TiPt3, (100) thin film, about 8 Å thick, with Ir for the outermost Pt by v2-sregTM => work function 4.8 eV
Nb6CP2 [C2/m, monoclinic], vanadium-on-Nb substitution (14-fold site), 1 in 18 by PBEsol => average DOS within approximately ±0.4 eV of the Fermi level 0.484 states/eV per atom
Hf2GeSb [R3m], Ga substituting for Sb, 1 in 13 by PBEsol => average DOS within approximately ±0.4 eV of the Fermi level 0.551 states/eV per atom
MnAlSi [I4mm, tetragonal] by r²SCAN => volume per atom 12 Å³/atom
TiNi12 [I4/mmm, tetragonal] by r²SCAN => average DOS within approximately ±0.4 eV of the Fermi level 1.285 states/eV per atom, spin polarization near the Fermi level -62.75 %, largest atomic spin magnetic moment 0.635 μ_B
Ba2MgBi2 [Cmc21, orthorhombic] by r2SCAN+D4+SOC => harmonic average of the effective mass of holes over crystal directions 0.155 mₑ
NiCuAl(010) surface [Cmcm, orthorhombic], 17.6 Å film by r²SCAN => work function 4.8 eV
Sc3IrO(10-10) surface [R-3c, rhombohedral], 3.5 Å film by r²SCAN => average DOS within approximately ±0.2 eV of the Fermi level 0.686 states/eV per atom
Mg2Rh(110) surface [I4/mmm, tetragonal], 11.2 Å film by PBEsol => work function 4.1 eV
Cs3Rb2AuBiSb [R3m] by LDA => heat of formation -0.6 eV atom⁻¹
NbNi3(10-10) surface [P63/mmc, hexagonal], 8.8 Å film by MS-PBEl (remark: doubtful: it includes the strain energy of another functional's geometry) => surface energy per unit area 2.4 J/m^2
LaPdAgSn2 [P4/nmm, tetragonal], neutral Pd-site vacancy, 30-atom cell by PBEsol => average DOS within approximately ±0.4 eV of the Fermi level 0.456 states/eV per atom
TaPd2 [Immm, orthorhombic], Mg-on-Pd substitution, 1 in 18 by PBEsol => average DOS within approximately ±0.4 eV of the Fermi level 0.567 states/eV per atom
Y3PS2 [P-3m1, trigonal] by PBEsol => compression modulus 99 GPa
Al3AsSb2(10-10) surface [P63mc, hexagonal], 3.7 Å film by rSCAN (remark: doubtful: it includes the strain energy of another functional's geometry) => surface energy per unit area 0.5 J/m^2
BaBiS2F(100) surface [P4/nmm, tetragonal], 10.5 Å film by HSE06 => surface energy per unit area 0.5 J/m^2